AuBiSe4 [P2/m, #10] / SevenNet-l3i5 (machine-learned potential) / shear modulus (VRH average) 9.42 GPa / VRH-averaged elastic modulus E 23.66 GPa
ordered Cd0.5Zn0.5S [P3m1, #156], uniaxial strain ε = -3.6% along [0001] / PBEsol / lowest zone-center optical phonon frequency (negative if imaginary) 49.75 cm^-1 / average ε∞ 6.150
Sr2In2AlPb [P3m1, #156], uniaxial strain ε = +3.6% along [1-100] / PW91 / mean density of states in a window of roughly ±0.2 eV centred on EF 0.541 states/eV per atom
iron triantimonide (FeSb3) [Im-3, #204] / PBE / mean density of states in a window of roughly ±0.4 eV centred on EF 0.736 states/eV per atom / spin polarisation near the Fermi level -68.89 % / maximum atom-resolved spin moment 1.006 μB
ordered Ge0.125Si0.875 [R3, #146], -3% (0001) biaxial strain / Tersoff (force field) / E_strain 17.07 meV per atom / mean in-plane normal stress in the tension-positive convention -4.967 GPa
CoPt2RuSi4 [Pm], at 6 GPa / SevenNet-l3i5 (machine-learned potential) / volume 13.6 Å³ per atom
Sr2PdO3 [Immm, #71], +1.2% (001) biaxial strain / PET-OMat-S (machine-learned potential) / E_strain 2.807 meV per atom / mean in-plane normal stress in the tension-positive convention 2.346 GPa
InAl5P6 [P31m, #157] / MACE-MPA-0+D3(BJ) (machine-learned potential) / lowest zone-center optical phonon frequency (negative if imaginary) 83.28 cm^-1